DFT results

[r2SCAN meta-GGA] Sc2CrFeSi2C (Cm): modulus of elasticity in shear = 79.4 GPa, elastic modulus (E) = 200 GPa, Poisson's coefficient ν = 0.26, calculated density = 4.45 g cm⁻³, hydrostatic bulk modulus = 138 GPa, universal anisotropy index A^U = 0.67
[r2SCAN meta-GGA] Sc6FeZn5 (Immm, orthorhombic): modulus of elasticity in shear = 47.6 GPa, elastic modulus (E) = 119 GPa, Poisson's coefficient ν = 0.25, calculated density = 5.00 g cm⁻³, hydrostatic bulk modulus = 79.7 GPa, universal anisotropy index A^U = 0.96
[r²SCAN+U] Sr3Fe2RuO9 (P4/mmm, tetragonal): modulus of elasticity in shear = 93.6 GPa, elastic modulus (E) = 235 GPa, Poisson's coefficient ν = 0.26, calculated density = 5.74 g cm⁻³, hydrostatic bulk modulus = 160 GPa, universal anisotropy index A^U = 0.11
[r2SCAN meta-GGA] Hf4ZrC5 (I4/m, tetragonal): modulus of elasticity in shear = 189 GPa, elastic modulus (E) = 451 GPa, Poisson's coefficient ν = 0.19, calculated density = 11.4 g cm⁻³, hydrostatic bulk modulus = 243 GPa, universal anisotropy index A^U = 0.01
[r²SCAN+U+rVV10] Na2Co2(C2O4)3·2H2O (P21/c): modulus of elasticity in shear = 14.5 GPa, elastic modulus (E) = 38.2 GPa, Poisson's coefficient ν = 0.32, calculated density = 2.53 g cm⁻³, hydrostatic bulk modulus = 27.5 GPa, universal anisotropy index A^U = 1.9
[r2SCAN meta-GGA] Y4GePSe2 (P2/m): modulus of elasticity in shear = 53.8 GPa, elastic modulus (E) = 131 GPa, Poisson's coefficient ν = 0.22, calculated density = 5.28 g cm⁻³, hydrostatic bulk modulus = 78.8 GPa, universal anisotropy index A^U = 0.49
[r2SCAN meta-GGA] MgZr4O9 (C2/m, monoclinic): modulus of elasticity in shear = 75.2 GPa, elastic modulus (E) = 197 GPa, Poisson's coefficient ν = 0.31, calculated density = 5.36 g cm⁻³, hydrostatic bulk modulus = 169 GPa, universal anisotropy index A^U = 0.67
[r2SCAN meta-GGA] PdPtGe2 (Pmn2_1, orthorhombic): modulus of elasticity in shear = 59.5 GPa, elastic modulus (E) = 157 GPa, Poisson's coefficient ν = 0.32, calculated density = 11.4 g cm⁻³, hydrostatic bulk modulus = 148 GPa, universal anisotropy index A^U = 0.53
[r2SCAN meta-GGA] BiCuW2O8 (P-1, triclinic): modulus of elasticity in shear = 45.3 GPa, elastic modulus (E) = 117 GPa, Poisson's coefficient ν = 0.29, calculated density = 7.98 g cm⁻³, hydrostatic bulk modulus = 79.7 GPa, universal anisotropy index A^U = 1.3
[r2SCAN meta-GGA] BaSrSn (Pnma, orthorhombic): modulus of elasticity in shear = 10.9 GPa, elastic modulus (E) = 27.7 GPa, Poisson's coefficient ν = 0.27, calculated density = 4.62 g cm⁻³, hydrostatic bulk modulus = 18.1 GPa, universal anisotropy index A^U = 1.3
[r2SCAN meta-GGA] Zr3InCN (P-3m1, trigonal): modulus of elasticity in shear = 95.7 GPa, elastic modulus (E) = 238 GPa, Poisson's coefficient ν = 0.24, calculated density = 7.11 g cm⁻³, hydrostatic bulk modulus = 155 GPa, universal anisotropy index A^U = 0.08
[r2SCAN meta-GGA] Ba3CoN2F (P4/mmm, tetragonal): modulus of elasticity in shear = 31.1 GPa, elastic modulus (E) = 80.4 GPa, Poisson's coefficient ν = 0.29, calculated density = 5.74 g cm⁻³, hydrostatic bulk modulus = 62.7 GPa, universal anisotropy index A^U = 1.7
[r²SCAN+rVV10] C10H10F4N3NbO (Cc): modulus of elasticity in shear = 8.8 GPa, elastic modulus (E) = 23.1 GPa, Poisson's coefficient ν = 0.31, calculated density = 2.10 g cm⁻³, hydrostatic bulk modulus = 18.0 GPa, universal anisotropy index A^U = 2.5
[r2SCAN meta-GGA] NiIr (Pmmn, orthorhombic): modulus of elasticity in shear = 124 GPa, elastic modulus (E) = 323 GPa, Poisson's coefficient ν = 0.30, calculated density = 16.5 g cm⁻³, hydrostatic bulk modulus = 274 GPa, universal anisotropy index A^U = 0.44
[r2SCAN meta-GGA] BaRh2Cu (R-3m, rhombohedral): modulus of elasticity in shear = 32.3 GPa, elastic modulus (E) = 85.6 GPa, Poisson's coefficient ν = 0.33, calculated density = 7.44 g cm⁻³, hydrostatic bulk modulus = 76.7 GPa, universal anisotropy index A^U = 6.1
[r2SCAN meta-GGA] SrP6N12H4 (Fmm2, orthorhombic): modulus of elasticity in shear = 65.8 GPa, elastic modulus (E) = 162 GPa, Poisson's coefficient ν = 0.23, calculated density = 3.00 g cm⁻³, hydrostatic bulk modulus = 99.6 GPa, universal anisotropy index A^U = 0.39
[r2SCAN meta-GGA] V4CrGa (C2/m, monoclinic): modulus of elasticity in shear = 78.4 GPa, elastic modulus (E) = 194 GPa, Poisson's coefficient ν = 0.24, calculated density = 6.68 g cm⁻³, hydrostatic bulk modulus = 122 GPa, universal anisotropy index A^U = 0.25
[r²SCAN+rVV10] C30H24MnN4O8 (P-1, triclinic): modulus of elasticity in shear = 7.8 GPa, elastic modulus (E) = 20.5 GPa, Poisson's coefficient ν = 0.31, calculated density = 1.61 g cm⁻³, hydrostatic bulk modulus = 13.4 GPa, universal anisotropy index A^U = 10
[r2SCAN meta-GGA] RbUO2(NO3)3 (R-3c, rhombohedral): modulus of elasticity in shear = 3.2 GPa, elastic modulus (E) = 8.9 GPa, Poisson's coefficient ν = 0.39, calculated density = 3.72 g cm⁻³, hydrostatic bulk modulus = 12.8 GPa, universal anisotropy index A^U = 5.5
[r2SCAN meta-GGA] LaMg5Ge2 (Immm, orthorhombic): modulus of elasticity in shear = 36.1 GPa, elastic modulus (E) = 88.5 GPa, Poisson's coefficient ν = 0.23, calculated density = 3.71 g cm⁻³, hydrostatic bulk modulus = 53.7 GPa, universal anisotropy index A^U = 0.65
[r2SCAN meta-GGA] Y5Co2Si (I4/mcm, tetragonal): modulus of elasticity in shear = 28.7 GPa, elastic modulus (E) = 74.7 GPa, Poisson's coefficient ν = 0.30, calculated density = 5.20 g cm⁻³, hydrostatic bulk modulus = 62.6 GPa, universal anisotropy index A^U = 1.1
[r2SCAN meta-GGA] BiCdS2Cl (Pnma): modulus of elasticity in shear = 19.5 GPa, elastic modulus (E) = 50.6 GPa, Poisson's coefficient ν = 0.30, calculated density = 5.78 g cm⁻³, hydrostatic bulk modulus = 41.0 GPa, universal anisotropy index A^U = 0.37
[r2SCAN meta-GGA] WCo6Al5 (Cmmm, orthorhombic): modulus of elasticity in shear = 114 GPa, elastic modulus (E) = 285 GPa, Poisson's coefficient ν = 0.25, calculated density = 7.82 g cm⁻³, hydrostatic bulk modulus = 190 GPa, universal anisotropy index A^U = 0.49
[r2SCAN meta-GGA] BaPd2As2 (P4/mmm): modulus of elasticity in shear = 29.2 GPa, elastic modulus (E) = 76.0 GPa, Poisson's coefficient ν = 0.30, calculated density = 7.45 g cm⁻³, hydrostatic bulk modulus = 61.3 GPa, universal anisotropy index A^U = 0.58